DFT results

(101) Rb₂TeO₂F₄ surface (I4/m), d_slab = 10.2 Å / HISS+SOC / ionization energy 8.4 eV
(110) PbAg₂Br₄ surface (C2/m), d_slab = 8.5 Å / r2SCAN / ionization energy 6.4 eV
cesium tetrafluoroantimonate(III) (C2), (100) surface, d_slab = 11.3 Å / HSE03 / ionization energy 7.4 eV
(112̄0) B₅P₂AsSb₂ surface (R3m), d_slab = 6.9 Å / HSE06 / ionization energy 5.5 eV
(100) In₆PSb₅ surface (C2), d_slab = 20.4 Å / LDA / ionization energy 4.6 eV
CuBSe2 (Pna21), (010) surface, 7.3 Å film / r2SCAN / ionization energy 5.2 eV
(110) CsBr₂ surface (I4/mmm), d_slab = 13.8 Å / WC / ionization energy 5.4 eV
(010) HgGeSe surface (P2₁/m), d_slab = 4.0 Å / r2SCAN / ionization energy 5.1 eV
(112̄0) ScRbTe₂ surface (P6₃/mmc), d_slab = 6.4 Å / PBEsol / ionization energy 4.1 eV
(112̄0) ZrLiCsF₆ surface (P312), d_slab = 5.5 Å / r2SCAN / ionization energy 9.5 eV
(010) ScSeS surface (P1̄), d_slab = 9.6 Å / LDA / ionization energy 5.7 eV
(112̄0) CuMgAs surface (P3m1), d_slab = 4.1 Å / r2SCAN+D3(BJ) / ionization energy 4.8 eV